{"compound": "ScSiS", "space_group": "P3m1", "system": "wavelength: 633, thickness: 10", "method": "PBEsol", "red-green coordinate a* minus yellow-blue coordinate b*": 11}
{"compound": "MoTc2Ga", "space_group": "P42/mmc, #131", "method": "r2SCAN", "cell volume per atom [Å^3/atom]": 14.4}